{"compound": "non-crystalline InGaZnO4", "system": "O atom (bonded to 1 In, 1 Ga and 2 Zn; 3.81 Å from the defect) at interstitial H (charge +1; as a hydroxyl; nearest metals Zn at 2.2 Å, In at 2.6 Å, Ga at 2.7 Å, In at 2.8 Å and Ga at 2.9 Å)", "method": "r²SCAN", "remark": "not checked against measurements; a learned potential made the glass; without the cell's charged background, about 0.2 eV higher per unit of positive charge; with the core hole its sign may differ", "initial-state O 1s binding-energy shift (relative to its element's mean in the defect-free film) [eV]": -0.67, "initial-state O 1s binding-energy shift (relative to the same atom without the defect) [eV]": 0.11}